Calculated properties

crystal, space group, system, method, energy of substitution [eV]
Zr3VN4, R-3m, "Ti substituting for V, 1 in 4", DFT (PBEsol), -1.71